First-principles data

According to PBEsol, N diffusion along the Σ7 (321)[-111] symmetric tilt grain boundary in bcc Ta (remark: the same calculation in r2SCAN missed its lab check) has a migration activation energy E_m of the N interstitial along [-111] of 1.30 eV and a migration activation energy E_m of the N interstitial along [1-45] of 2.21 eV.

At the RPBE level, N diffusion along the Σ3 (111)[1-10] symmetric tilt grain boundary in fcc Ir (remark: the same calculation in r2SCAN missed its lab check) shows a migration activation energy E_m of the N interstitial along [1-10] of 1.80 eV and a migration activation energy E_m of the N interstitial along [11-2] of 1.80 eV.